Calculated properties

Al:CdS in the wurtzite (P6₃mc) structure at [Al] = 2.8×10²⁰ cm⁻³, i.e. 1.39% of the Cd sites, periodic doping with neutral atoms, cell held at the pristine r2SCAN+rVV10 size and shape by r²SCAN (remark: not checked against measurements) -> difference in Fermi level depth in the conduction band (with SOC minus without, undoped host, rigid bands, equal electron count) -0.001 eV
Ge-substituted BP (F-43m, B-site dopant fraction 3.12%, dopant concentration 1.3×10²¹ cm⁻³), periodically doped with neutral impurities, r2SCAN cell parameters from before doping by r²SCAN (remark: not checked against measurements) -> difference in Fermi level depth in the conduction band (with SOC minus without, undoped host, rigid bands, equal electron count) 0.000 eV